crystal & space group & system & functional & remark & highest optical phonon frequency at Γ [1/cm] \\
\hline
TiW & Cmmm & -3% uniaxial strain along [010] & PET-MAD-S 1.6 (machine-learned potential) & without LO-TO splitting & 225 \\